hexagonal gallium(III) nitride, iron substituting for gallium, charge -1, spin 2, about Cs symmetry, nucleus: N with 3 Ga at 1.90 to 1.91 Å and 1 Fe at 2.06 Å, 2.06 Å from the atom with the most spin
functional: DD-PBE0 on HSE06 geometries
isotropic ¹⁴N hyperfine coupling a: 2.98 MHz
axial ¹⁴N hyperfine coupling b (A∥ = a + 2b): 0.57 MHz
quadrupole coupling eQVzz/h of ¹⁴N: -1.29 MHz
net spin on the atom (in its Voronoi cell): 0.061 electrons

beta-silicon nitride, silicon–nitrogen divacancy, charge +1, spin 1, on the N site with 3 Si at a mean 1.73 Å, about C1 symmetry, nucleus: N with 2 Si at 1.64 Å, 3.09 Å from the atom with the most spin
functional: DD-PBE0 on HSE06 geometries
isotropic ¹⁴N hyperfine coupling a: 12.2 MHz
axial ¹⁴N hyperfine coupling b (A∥ = a + 2b): 2.41 MHz
quadrupole coupling eQVzz/h of ¹⁴N: -1.02 MHz
net spin on the atom (in its Voronoi cell): 0.118 electrons